Q: What does DFT-r2SCAN give for the (001) surface plane of ZnInAlO$_{4}$ (Cmcm) (outermost layer half a layer of In, subsurface O)?
A: The empty surface state depth below E$_{C}$ is 0.31 eV and the mean tensile surface stress (τ$_{11}$ + τ$_{22}$)/2 is 0.1 N/m.

Q: What does DFT-r2SCAN give for the (010) surface plane of CaAl$_{2}$O$_{4}$ (P2$_{1}$/m) (outermost layer CaAl$_{2}$O$_{4}$, subsurface CaAl$_{2}$O$_{4}$)?
A: The empty surface state depth below E$_{C}$ is 1.00 eV and the mean tensile surface stress (τ$_{11}$ + τ$_{22}$)/2 is 2.6 N/m.

Q: What does DFT-r2SCAN give for the (001) surface plane of Ba$_{2}$SrTeO$_{6}$ (C2/m) (outermost layer half a layer of Sr, subsurface O)?
A: The empty surface state depth below E$_{C}$ is 1.72 eV and the mean tensile surface stress (τ$_{11}$ + τ$_{22}$)/2 is 1.0 N/m.

Task: estimate the DFT-r2SCAN result for the (101) surface plane of LaCuOS (P4/nmm) (outermost layer La, subsurface CuO).
Answer: empty surface state depth below E$_{C}$ 0.20 eV and mean tensile surface stress (τ$_{11}$ + τ$_{22}$)/2 0.6 N/m

Q: What does r2SCAN+rVV10 give for the (100) surface plane of Rb$_{2}$AgCl$_{3}$ (Pnma) (outermost layer Rb, subsurface Cl (out of AgCl), Rb, Cl, Ag (out of AgCl) and Cl)?
A: The empty surface state depth below E$_{C}$ is 0.22 eV and the mean tensile surface stress (τ$_{11}$ + τ$_{22}$)/2 is -0.1 N/m.

Task: estimate the DFT-r2SCAN result for the (11$\bar{2}$0) surface plane of wurtzite BP (P6$_{3}$mc) (outermost layer BP, subsurface BP).
Answer: empty surface state depth below E$_{C}$ 0.57 eV and mean tensile surface stress (τ$_{11}$ + τ$_{22}$)/2 -0.9 N/m

Q: What does DFT-r2SCAN give for the (100) surface of SrSi2B2O8 (Pnma) (ending in O (out of 3 O) over 2 B, 2 O (out of 3 O), 2 O, Sr, 2 O, 2 Si, O, O, 2 Si, 2 O, Sr, 2 O and 3 O)?
A: The empty surface state depth below E$_{C}$ is 0.38 eV and the mean tensile surface stress (τ$_{11}$ + τ$_{22}$)/2 is 0.4 N/m.

Task: estimate the DFT-r2SCAN result for the (0001) surface plane of PdAs$_{2}$O$_{6}$ (P$\bar{3}$1m) (outermost layer half a layer of Pd, subsurface 3 O).
Answer: empty surface state depth below E$_{C}$ 1.06 eV and mean tensile surface stress (τ$_{11}$ + τ$_{22}$)/2 -1.2 N/m

Q: What does DFT-r2SCAN give for the (001) surface plane of Li$_{2}$O (Pnma) (outermost layer Li, subsurface O)?
A: The empty surface state depth below E$_{C}$ is 3.54 eV and the mean tensile surface stress (τ$_{11}$ + τ$_{22}$)/2 is -0.6 N/m.

Task: estimate the r2SCAN+U result for the (110) surface of LaCrO3 (Pm-3m) (ending in half a plane of O over LaCrO).
Answer: empty surface state depth below E$_{C}$ 0.22 eV and mean tensile surface stress (τ$_{11}$ + τ$_{22}$)/2 1.1 N/m

Task: estimate the DFT-r2SCAN result for the (10$\bar{1}$1) surface plane of Mg$_{2}$CdO$_{3}$ (P$\bar{3}$m1) (outermost layer half a layer of Cd, subsurface O).
Answer: empty surface state depth below E$_{C}$ 0.71 eV and mean tensile surface stress (τ$_{11}$ + τ$_{22}$)/2 2.0 N/m

Q: What does DFT-r2SCAN give for the (110) surface plane of Be$_{2}$PN$_{3}$ (Cmc2$_{1}$) (outermost layer BePN$_{2}$, subsurface BeN)?
A: The empty surface state depth below E$_{C}$ is 1.55 eV and the mean tensile surface stress (τ$_{11}$ + τ$_{22}$)/2 is -1.6 N/m.

Task: estimate the r2SCAN+U result for the (001) surface plane of tetragonal Sr$_{2}$NiWO$_{6}$ (outermost layer half a layer of Sr$_{2}$O$_{2}$, subsurface NiWO$_{4}$).
Answer: empty surface state depth below E$_{C}$ 0.71 eV and mean tensile surface stress (τ$_{11}$ + τ$_{22}$)/2 0.8 N/m

Q: What does DFT-r2SCAN give for the (110) surface plane of Ta$_{2}$Ni$_{3}$S$_{8}$ (Pbam) (outermost layer Ni, subsurface S, S and Ta)?
A: The empty surface state depth below E$_{C}$ is 0.13 eV and the mean tensile surface stress (τ$_{11}$ + τ$_{22}$)/2 is 0.1 N/m.

Task: estimate the DFT-r2SCAN result for the (010) surface plane of Ba$_{2}$Ru$_{7}$O$_{18}$ (P$\bar{1}$) (outermost layer half a layer of RuO$_{2}$, subsurface O).
Answer: empty surface state depth below E$_{C}$ 0.11 eV and mean tensile surface stress (τ$_{11}$ + τ$_{22}$)/2 -0.2 N/m

Task: estimate the r2SCAN+U result for the (31$\bar{2}$) surface plane of Mg$_{4}$NiO$_{5}$ (C2/m) (outermost layer Mg$_{4}$NiO$_{5}$, subsurface Mg$_{4}$NiO$_{5}$).
Answer: empty surface state depth below E$_{C}$ 0.72 eV and mean tensile surface stress (τ$_{11}$ + τ$_{22}$)/2 3.5 N/m

Task: estimate the DFT-r2SCAN result for the (100) surface of ZnNbO3F (C2/m) (ending in O over Zn).
Answer: empty surface state depth below E$_{C}$ 0.13 eV and mean tensile surface stress (τ$_{11}$ + τ$_{22}$)/2 1.4 N/m

Q: What does DFT-r2SCAN give for the (11$\bar{1}$) surface plane of M-type GdTaO$_{4}$ (C2/c) (outermost layer O, subsurface Gd)?
A: The empty surface state depth below E$_{C}$ is 0.20 eV and the mean tensile surface stress (τ$_{11}$ + τ$_{22}$)/2 is 0.8 N/m.

Q: What does r2SCAN+U give for the (201) surface plane of Mg$_{4}$MnO$_{5}$ (C2/m) (outermost layer half a layer of Mn, subsurface O)?
A: The empty surface state depth below E$_{C}$ is 2.15 eV and the mean tensile surface stress (τ$_{11}$ + τ$_{22}$)/2 is 2.3 N/m.

Task: estimate the DFT-r2SCAN result for the (001) surface of Pd2US4 (I41/a) (ending in half a plane of Pd over 2 S).
Answer: empty surface state depth below E$_{C}$ 0.27 eV and mean tensile surface stress (τ$_{11}$ + τ$_{22}$)/2 0.5 N/m

Q: What does DFT-r2SCAN give for the (10$\bar{1}$) surface plane of Cu$_{2}$(PO$_{4}$)F (C2/c) (outermost layer O, subsurface CuO)?
A: The empty surface state depth below E$_{C}$ is 0.21 eV and the mean tensile surface stress (τ$_{11}$ + τ$_{22}$)/2 is 2.2 N/m.

Q: What does DFT-r2SCAN give for the (001) surface plane of Li$_{3}$Ba$_{2}$TaN$_{4}$ (C2/c) (outermost layer Li, subsurface BaN)?
A: The empty surface state depth below E$_{C}$ is 0.85 eV and the mean tensile surface stress (τ$_{11}$ + τ$_{22}$)/2 is 0.2 N/m.

Task: estimate the DFT-r2SCAN result for the (001) surface plane of Cu$_{2}$CdSiTe$_{2}$S$_{2}$ (C2) (outermost layer half a layer of Cd, subsurface Te).
Answer: empty surface state depth below E$_{C}$ 0.15 eV and mean tensile surface stress (τ$_{11}$ + τ$_{22}$)/2 1.2 N/m

Q: What does DFT-r2SCAN give for the (01-12) surface of PdZrF6 (R-3) (ending in F over 2 F)?
A: The empty surface state depth below E$_{C}$ is 0.85 eV and the mean tensile surface stress (τ$_{11}$ + τ$_{22}$)/2 is 0.1 N/m.